At the GFN1-xTB (tight binding) level, Ga2Al3As5 in I-4m2 (+0.8% biaxial strain in the (001) plane) shows an energy relative to the unstrained cell of 0.701 meV/atom and a mean in-plane stress, positive in tension of 0.601 GPa.
According to DFT (r2SCAN), monoclinic In₅PAs₄ in No. 8 (-4.5% (001) biaxial strain, out-of-plane dimension fixed) has an energy relative to the unstrained cell of 54.78 meV/atom and a mean in-plane stress, positive in tension of -7.644 GPa.
According to PET-OMAD-S (machine-learned potential), orthorhombic silica (SiO₂) in No. 19 ((100) biaxial strain, ε = +1.5%) has an energy relative to the unstrained cell of 0.921 meV/atom and a mean in-plane stress, positive in tension of 0.638 GPa.
At the DFT (PBEsol) level, TiSn3S8 in R-3m (+1% uniaxial strain along [11-20]) shows an energy relative to the unstrained cell of 0.295 meV/atom and a uniaxial stress, positive in tension of 0.594 GPa.
At the DFT (PBEsol) level, trigonal HgZnSSe in No. 156 ((101̄0) biaxial strain, ε = -3.6%) shows an energy relative to the unstrained cell of 18.14 meV/atom and a mean in-plane stress, positive in tension of -3.331 GPa.
According to DFT (PBE), monoclinic W₂MoGeSi₅ in No. 8 ((001) biaxial strain, ε = -0.75%) has an energy relative to the unstrained cell of 2.568 meV/atom and a mean in-plane stress, positive in tension of -3.843 GPa.
At the GFN1-xTB (tight binding) level, cubic ScSn₃Si₄ in No. 221 (+1.5% (001) biaxial strain, out-of-plane dimension fixed) shows an energy relative to the unstrained cell of 7.942 meV/atom and a mean in-plane stress, positive in tension of 4.388 GPa.
According to DFT (PBEsol), Pb2HfZrO6 in I4mm (+2% biaxial strain in the (110) plane) has an energy relative to the unstrained cell of 8.563 meV/atom and a mean in-plane stress, positive in tension of 4.798 GPa.
According to MACE-MPA-0 (machine-learned potential), HfTi4N5 in Immm (+3.6% shear strain between [010] and [001]) has an energy relative to the unstrained cell of 5.009 meV/atom and a shear stress of 4.446 GPa.
At the DFT (PBE) level, monoclinic hafnium titanate (HfTiO₄) in No. 4 (under uniaxial strain of -1% in the [100] direction) shows an energy relative to the unstrained cell of 0.861 meV/atom and a uniaxial stress, positive in tension of -2.288 GPa.
According to rVV10, hexagonal boron nitride (BN) in No. 194 (+2% (0001) biaxial strain, out-of-plane dimension fixed) has an energy relative to the unstrained cell of 22.81 meV/atom and a mean in-plane stress, positive in tension of 19.03 GPa.
At the PBE+D3(BJ) level, In6SbAs5 in P3m1 (-3% uniaxial strain along [0001], other dimensions held) shows an energy relative to the unstrained cell of 8.113 meV/atom and a uniaxial stress, positive in tension of -2.962 GPa.
At the r2SCAN+D3(BJ) level, monoclinic Bi₃SbTe₆ in No. 6 (under uniaxial strain of -2.4% in the [100] direction) shows an energy relative to the unstrained cell of 3.280 meV/atom and a uniaxial stress, positive in tension of -1.250 GPa.
At the DFT (PBEsol) level, tetragonal gallium selenide (GaSe) in No. 140 (under uniaxial strain of +1.2% in the [110] direction) shows an energy relative to the unstrained cell of 0.356 meV/atom and a uniaxial stress, positive in tension of 0.577 GPa.
At the DFT (PBEsol) level, MgCdZnO3 in P-3m1 (-1% biaxial strain in the (11-20) plane) shows an energy relative to the unstrained cell of 2.091 meV/atom and a mean in-plane stress, positive in tension of -2.799 GPa.
At the DFT (PBE) level, FeOCl in P2/c (-1.5% uniaxial strain along [100]) (remark: doubtful: it includes the strain energy of another functional's geometry) shows an energy relative to the unstrained cell of -0.679 meV/atom.